Simulation summary

Task: estimate the the Bethe-Salpeter equation for an X-ray absorption spectrum (on r2SCAN's bands) result for tetragonal Cs3YF6 (cesium yttrium fluoride) [I4/mmm].
Answer: BSE absorption cross-section at the first F K-edge peak 2.03 Mb